Calculated properties

SnPtS2Se2 in P3m1, neutral antisite Sn on the Se sublattice (next to 3 Pt), relative to the pure elements, supercell of 24 atoms by vdW-DF-cx (remark: doubtful: it includes the strain energy of another functional's geometry) -> energy of formation 0.93 eV
HgBa2CuO4 in P4/mmm, neutral native O interstitial, relative to the pure elements, supercell of 32 atoms by PBEsol -> energy of formation 0.03 eV
ordered Hf0.5Zr0.5Se2 in P-3m1, neutral Cu at an interstitial site, relative to the pure elements, supercell of 24 atoms by SCAN (remark: doubtful: it includes the strain energy of another functional's geometry) -> energy of formation 0.62 eV
tetragonal perovskite lead titanate, neutral missing Pb atom, +0.5% biaxial (001) strain, 30-atom supercell, elemental reference states by rSCAN (remark: doubtful: it includes the strain energy of another functional's geometry) -> energy of formation 5.42 eV